Calculated properties

DFT (r2SCAN) run on stannite copper cadmium germanium sulfide, neutral Cu antisite on the Cd site, relative to the pure elements, supercell of 32 atoms finished: E_f = 0.98 eV
DFT-PBEsol run on ZnIn2S2Se2 (space group P1), P substituting for S (site 2 of 2), 1 in 10 (remark: doubtful) finished: calculated largest energy gap near the Fermi level = 0.632 eV
DFT-PBEsol run on Au6Ag5Cu(001) surface (space group #71), 6.1 Å thick film finished: γ_surf = 1.18 J/m2
DFT-PBEsol run on TiNb2Ru3 (space group #123) finished: density of states N(E) averaged over approximately E_F ± 0.2 eV = 0.957 states/eV per atom, G_H = 79.67 GPa, Hill-averaged Young's modulus = 216.0 GPa, elastic stiffness coefficient c11 = 366.4 GPa, elastic stiffness coefficient c12 = 182.5 GPa, elastic stiffness coefficient c13 = 201.1 GPa